Computed values

Compound & Space group & System & Functional & Remark & Result & observed \\
\hline
monoclinic NbS$_{4}$W & Cm, monoclinic & two-dimensional structure, 1L nanosheet & PBEsol & - & workfunction 6.0 eV & - \\
monoclinic AlIn$_{3}$N$_{2}$P$_{2}$ & Cm, monoclinic & - & PET-OMat-S (machine-learned potential) & - & cell volume per atom 19 Å^3/atom & - \\
LiAg2Ga & Fm-3m & neutral Ag-on-Li antisite, 32-atom cell, from the pure elements & PET-MAD-S 1.6 (machine-learned potential) & - & formation enthalpy 1.1 eV & - \\
Al$_{3}$Ru$_{2}$ & - & (001)-oriented slab, ≈7 Å thick, Al → Cu substitution at the outermost Al sites & PBEsol & - & mean nearest-neighbour (NN) spacing 2.559 Å; height difference Δz between the highest and lowest atoms 5.435 Å; separation between a replacement atom and the closest atom in the rest of the thin film 2.556 Å & - \\
rhombohedral MgO$_{6}$Sn$_{2}$Zn & R3, rhombohedral & Sn$_{Zn}^{0}$, 40-atom supercell & PBE & - & avg. 1NN radial relaxation around the defect (+ outward, − inward) 0.196 Å; maximum atomic displacement in the host lattice 0.214 Å & - \\
wurtzite InSb & P63mc & (10-10) surface, 8.1 Å film & PET-MAD-S 1.6 (machine-learned potential) & - & surface energy 0.4 J/m² & - \\
Hf3TiN4 & P-1 & Zr substituting for Hf (site 2 of 2), under +1.5% of biaxial strain in the (010) plane ({110} on the underlying cubic axes), 1 in 12 & revPBE & - & density of electronic states g(E) within roughly 0.4 eV on either side of the Fermi level 0.379 states/eV per atom & - \\
tetragonal ordered Sn$_{0.5}$Si$_{0.5}$O$_{2}$ (100) surface & P-42$_{1}$m, tetragonal & 8.9 Å thick film & PBEsol & - & electron affinity 5.8 eV & - \\
cuprite Cu$_{2}$O (111) surface & - & 7.2 Å thick film & MACE-MPA-0 (machine-learned potential) & - & surface energy 0.8 J/m² & - \\
WMoSe3Te & P3m1 & neutral Te vacancy, 24-atom cell, from the pure elements & PBE+D3(BJ) & - & formation enthalpy 2.3 eV & - \\
hexagonal GaInSSe & P-6m2, hexagonal & - & PBE+D3(BJ) & - & a-axis lattice constant 3.808 Å; c-axis length 15.99 Å & - \\
Ni3IrSi4 & Pm & neutral Ir-on-Ni antisite (site 3 of 3), 32-atom cell & PBE & - & density of electronic states g(E) within roughly 0.4 eV on either side of the Fermi level 0.269 states/eV per atom & - \\
trigonal Cd$_{3}$MgTe$_{6}$Zn$_{2}$ & P3m1, trigonal & Va$_{Zn}^{0}$ (site 2 of 2), 36 atoms per supercell, pure elements as reference & PET-OMat-S (machine-learned potential) & - & formation enthalpy 2.1 eV & - \\
monoclinic HfNbSe$_{4}$ & P2/m, monoclinic & - & optB86b-vdW & - & density of electronic states g(E) within roughly 0.2 eV on either side of the Fermi level 0.428 states/eV per atom & - \\
tetragonal O$_{2}$Zr (100) surface & - & 9.1 Å thick film & PBE0@PBE & - & calculated band-gap energy 5.5 eV & bulk O2Zr (tetragonal, P42/nmc): band gap = 5.8 eV \\
orthorhombic N$_{3}$PTi & Amm2, orthorhombic & Va$_{N}^{0}$ (next to 2 P), 30-atom supercell & PBEsol & - & maximum atomic displacement in the host lattice 0.285 Å & - \\
wurtzite InP (10-10) surface & P6$_{3}$mc, hexagonal & 14.6 Å thick film & PBE & - & surface energy 0.5 J/m² & InP (F-43m): surface energy = 0.86 J/m² (single crystal, (110) face, indentation bend fracture) \\
CdS & - & (11-20)-oriented slab, thickness t ≈ 8 Å & r²SCAN & - & ionization potential (IP) 6.4 eV & - \\
RuRhCoAl3 & Amm2 & (010) surface, 10.3 Å film & r²SCAN & - & surface energy 2.5 J/m² & - \\
cubic ordered CsBr$_{0.75}$Cl$_{0.25}$ & Im-3m, cubic & - & revPBE & doubtful: it includes the strain energy of another functional's geometry & alloy formation enthalpy from the Pm-3m parent compounds CsCl and CsBr 4.803 meV/atom & - \\
MgSnP2 & I-42d & (110) surface, 6.3 Å film & PBE & - & surface energy 0.7 J/m² & - \\
rhombohedral CSeY$_{2}$ & R-3m, rhombohedral & - & PBE & doubtful & density of electronic states g(E) within roughly 0.2 eV on either side of the Fermi level 0.065 states/eV per atom & - \\
trigonal H$_{2}$Mg$_{2}$O$_{3}$ & P-3m1, trigonal & two-dimensional structure, 1L nanosheet & PBE+D3(BJ) & - & energy of cleavage 0.6 J/m² & - \\
monoclinic B$_{4}$CoFeNi$_{2}$ & Pm, monoclinic & Al$_{Fe}$, 1 out of 4 & LDA & - & energy of substitution 1.9 eV & - \\